Calculated properties

## W in Im-3m, cubic, randomly distributed substitutional Ge on W sites, 3.0 per 100 lattice sites
GGA-PBEsol results
ρ_calc: 19.3 g cm⁻³
volumetric strain with respect to the ideal crystal with an equal number of sites (error bar of at least 0.5 percentage points): -0.2 %